lithium manganese tin selenide Li$_4$MnSn$_2$Se$_7$ in #9; r2SCAN+rVV10 shifted to the HSE06 gap; calculated absorption threshold measured from the band-gap energy 0.04 eV; photon energy at which the direct absorption coefficient reaches 10 μm⁻¹ 2.79 eV; direct optical absorption coefficient α at λ = 589 nm 0.00 per μm; maximum theoretical PV efficiency for a 0.5-micrometer-thick absorber (direct absorption only) 11.8 %
Sr2SnIrO6 in P21/c; r2SCAN shifted to the HSE06 gap; calculated absorption threshold measured from the band-gap energy 0.09 eV; photon energy at which the direct absorption coefficient reaches 10 μm⁻¹ 1.67 eV; maximum theoretical PV efficiency for a 0.5-micrometer-thick absorber (direct absorption only) 24.2 %
Ca4AsNSe in I4mm; r2SCAN shifted to the HSE06 gap; calculated absorption threshold measured from the band-gap energy 0.34 eV; photon energy at which the direct absorption coefficient reaches 10 μm⁻¹ 3.01 eV; direct optical absorption coefficient α at λ = 589 nm 0.47 per μm; maximum theoretical PV efficiency for a 0.5-micrometer-thick absorber (direct absorption only) 15.0 %
TlBiGeS3 in P21/m; r2SCAN+rVV10 shifted to the HSE06 gap; calculated absorption threshold measured from the band-gap energy 0.49 eV; photon energy at which the direct absorption coefficient reaches 10 μm⁻¹ 1.84 eV; direct optical absorption coefficient α at λ = 589 nm 8.5 per μm; maximum theoretical PV efficiency for a 0.5-micrometer-thick absorber (direct absorption only) 18.8 %
Li2CeSe2S in Cmmm; r2SCAN shifted to the HSE06 gap; calculated absorption threshold measured from the band-gap energy 0.23 eV; photon energy at which the direct absorption coefficient reaches 10 μm⁻¹ 1.97 eV; direct optical absorption coefficient α at λ = 589 nm 18 per μm; maximum theoretical PV efficiency for a 0.5-micrometer-thick absorber (direct absorption only) 23.7 %
wurtzite-stannite Ag$_2$HgSnS$_4$; r2SCAN+rVV10 shifted to the HSE06 gap; calculated absorption threshold measured from the band-gap energy 0.07 eV; photon energy at which the direct absorption coefficient reaches 10 μm⁻¹ 2.48 eV; direct optical absorption coefficient α at λ = 589 nm 7.8 per μm; maximum theoretical PV efficiency for a 0.5-micrometer-thick absorber (direct absorption only) 29.6 %
SrCu2GeS4 in Pmn21; r2SCAN shifted to the HSE06 gap; calculated absorption threshold measured from the band-gap energy 0.17 eV; photon energy at which the direct absorption coefficient reaches 10 μm⁻¹ 3.12 eV; direct optical absorption coefficient α at λ = 589 nm 0.00 per μm; maximum theoretical PV efficiency for a 0.5-micrometer-thick absorber (direct absorption only) 10.5 %
Li$_4$RhGeO$_6$ in #5; r2SCAN shifted to the HSE06 gap; calculated absorption threshold measured from the band-gap energy 0.01 eV; photon energy at which the direct absorption coefficient reaches 10 μm⁻¹ 1.81 eV; maximum theoretical PV efficiency for a 0.5-micrometer-thick absorber (direct absorption only) 24.8 %
As$_4$Se$_2$S$_3$ in #15; r2SCAN+rVV10 shifted to the HSE06 gap; calculated absorption threshold measured from the band-gap energy 0.36 eV; photon energy at which the direct absorption coefficient reaches 10 μm⁻¹ 2.20 eV; maximum theoretical PV efficiency for a 0.5-micrometer-thick absorber (direct absorption only) 21.9 %
Sr2NiRhO5 in Cc; r2SCAN+U shifted to the HSE06 gap; calculated absorption threshold measured from the band-gap energy 0.17 eV; photon energy at which the direct absorption coefficient reaches 10 μm⁻¹ 1.09 eV; direct optical absorption coefficient α at λ = 589 nm 5.9 per μm; maximum theoretical PV efficiency for a 0.5-micrometer-thick absorber (direct absorption only) 25.8 %
thorium uranium oxide ThUO$_4$ in #166; r2SCAN+U shifted to the HSE06 gap; calculated absorption threshold measured from the band-gap energy 0.04 eV; photon energy at which the direct absorption coefficient reaches 10 μm⁻¹ 5.41 eV; direct optical absorption coefficient α at λ = 589 nm 0.00 per μm; maximum theoretical PV efficiency for a 0.5-micrometer-thick absorber (direct absorption only) 8.9 %
potassium hafnium chloride KHfCl$_{14}$ in #1; r2SCAN+rVV10 shifted to the HSE06 gap; calculated absorption threshold measured from the band-gap energy 0.01 eV; photon energy at which the direct absorption coefficient reaches 10 μm⁻¹ 1.27 eV; maximum theoretical PV efficiency for a 0.5-micrometer-thick absorber (direct absorption only) 30.6 %
copper beryllium gallium telluride CuBe$_2$GaTe$_4$ in #121; r2SCAN+rVV10 shifted to the HSE06 gap; calculated absorption threshold measured from the band-gap energy 0.75 eV; photon energy at which the direct absorption coefficient reaches 10 μm⁻¹ 2.69 eV; direct optical absorption coefficient α at λ = 589 nm 0.00 per μm; maximum theoretical PV efficiency for a 0.5-micrometer-thick absorber (direct absorption only) 9.2 %
calcium silver phosphide CaAgP in #129; r2SCAN shifted to the HSE06 gap; calculated absorption threshold measured from the band-gap energy 0.09 eV; photon energy at which the direct absorption coefficient reaches 10 μm⁻¹ 2.31 eV; direct optical absorption coefficient α at λ = 589 nm 7.7 per μm; maximum theoretical PV efficiency for a 0.5-micrometer-thick absorber (direct absorption only) 25.5 %
Rb3NbTe3Se in R3m; r2SCAN+rVV10 shifted to the HSE06 gap; calculated absorption threshold measured from the band-gap energy 0.03 eV; photon energy at which the direct absorption coefficient reaches 10 μm⁻¹ 2.28 eV; direct optical absorption coefficient α at λ = 589 nm 3.7 per μm; maximum theoretical PV efficiency for a 0.5-micrometer-thick absorber (direct absorption only) 24.7 %
rubidium magnesium hafnium selenide Rb$_2$MgHf$_2$Se$_6$ in #12; r2SCAN+rVV10 shifted to the HSE06 gap; calculated absorption threshold measured from the band-gap energy 0.60 eV; photon energy at which the direct absorption coefficient reaches 10 μm⁻¹ 2.94 eV; direct optical absorption coefficient α at λ = 589 nm 0.00 per μm; maximum theoretical PV efficiency for a 0.5-micrometer-thick absorber (direct absorption only) 6.1 %